crystal	space group	method	result
NaLiZnCl4	Pc	r2SCAN+rVV10	theoretical density 2.24 g/cm³; decomposition energy ΔEd (compound minus competing phases) 48 meV per atom; E_coh per atom 3.18 eV atom⁻¹
Ti2O3(C2O4)	P-1	r2SCAN+D4	calculated direct gap Eg^dir 2.45 eV